USb₂O₆ (C2/m, monoclinic), neutral V_{O} center (next to 1 Sb), 36-site supercell, all Δμ = 0 relative to the elemental phases
functional: HSE06+D3(BJ)
remark: doubtful: it includes the strain energy of another functional's geometry
formation energy: 3.97 eV

Ni2Au3CuSn6 (P-3m1), neutral Au-on-Sn antisite (site 3 of 3), 36-atom cell, from the pure elements
functional: r²SCAN
formation energy: 0.71 eV